Computed values

Q: What does HSE06 on r2SCAN geometries give for an In atom (bonded to 6 O at 2.08 to 2.34 Å) in amorphous InGaZnO4 (cooled at 3 K/ps) (defect-free, quenched sample 7) (remark: such values missed their lab check, which had only other elements; a learned potential made the glass)?
A: The ¹¹⁵In nuclear quadrupole coupling constant (C_Q) is -238 MHz.

Q: What does LAK on r2SCAN geometries give for an In atom (bonded to 6 O; 3.19 Å from the defect) at an O vacancy holding one H (charge +1; as H on metal; the missing O was bonded to 2 In and 1 Zn; nearest metals In at 2.1 Å, In at 2.1 Å, Zn at 2.2 Å, In at 3.2 Å and Zn at 3.2 Å) in non-crystalline In–Ga–Zn oxide with [In]:[Ga]:[Zn] = 5:1:3 (remark: such values missed their lab check, which had only other elements; a learned potential made the glass; the sign means little, as η is near 1)?
A: The ¹¹⁵In nuclear quadrupole coupling constant (C_Q) is -77 MHz.

Task: estimate the r2SCAN with semicore states result for an In atom (bonded to 6 O at 2.01 to 2.48 Å) in a-In2O3 (quenched structure 1, no defects) (remark: such values missed their lab check, which had only other elements; a learned potential made the glass).
Answer: ¹¹⁵In nuclear quadrupole coupling constant (C_Q) -275 MHz

Q: What does HSE06 on r2SCAN geometries give for an In atom (bonded to 5 O; 3.56 Å from the defect) at an O vacancy holding one H (charge -1; as H on metal; the missing O was bonded to 4 In; nearest metals In at 2.2 Å, In at 2.2 Å, In at 2.2 Å, In at 2.3 Å and In at 3.6 Å) in non-crystalline In–Ga–Zn oxide with [In]:[Ga]:[Zn] = 10:1:1 (remark: such values missed their lab check, which had only other elements; a learned potential made the glass; it may ionize in a larger cell; metals trap two of the electrons, and in HSE06 such forms are almost never as stable as charge +1; the sign means little, as η is near 1)?
A: The ¹¹⁵In nuclear quadrupole coupling constant (C_Q) is 258 MHz.

Task: estimate the LAK on r2SCAN geometries result for an In atom (bonded to 5 O; 2.63 Å from the defect) at interstitial H (charge +1; as a hydroxyl; nearest metals In at 2.3 Å, Zn at 2.5 Å, In at 2.6 Å, In at 2.6 Å and In at 2.9 Å) in a-In-Zn-O (cation ratio In:Zn = 1:1) (remark: such values missed their lab check, which had only other elements; a learned potential made the glass).
Answer: ¹¹⁵In nuclear quadrupole coupling constant (C_Q) 254 MHz

Q: What does HSE06 on r2SCAN geometries give for an In atom (bonded to 5 O; 3.92 Å from the defect) at an O vacancy holding one H (charge +1; as H on metal; the missing O was bonded to 3 In; nearest metals In at 2.0 Å, In at 2.0 Å, In at 2.2 Å, Ga at 3.5 Å and Zn at 3.7 Å) in amorphous In-Ga-Zn oxide (In:Ga:Zn = 3:1:2) (remark: such values missed their lab check, which had only other elements; a learned potential made the glass)?
A: The ¹¹⁵In nuclear quadrupole coupling constant (C_Q) is 218 MHz.

Q: What does r2SCAN with semicore states give for an In atom (bonded to 6 O at 2.16 to 2.29 Å) in non-crystalline In–Ga–Zn oxide with [In]:[Ga]:[Zn] = 2:1:1 (quenched structure 2, no defects) (remark: such values missed their lab check, which had only other elements; a learned potential made the glass)?
A: The ¹¹⁵In nuclear quadrupole coupling constant (C_Q) is 150 MHz.

Q: What does r²SCAN give for an In atom (bonded to 5 O; to 4 O without the defect; 2.89 Å from the defect) at interstitial H (charge -1; as H on metal; nearest metals In at 1.9 Å, In at 2.1 Å, In at 2.9 Å, In at 3.0 Å and Zn at 3.4 Å) in non-crystalline In–Ga–Zn oxide with [In]:[Ga]:[Zn] = 4:1:1 (remark: such values missed their lab check, which had only other elements; a learned potential made the glass; usually not the lowest form at this charge)?
A: The ¹¹⁵In nuclear quadrupole coupling constant (C_Q) is -113 MHz and the electric field gradient asymmetry parameter is 0.66.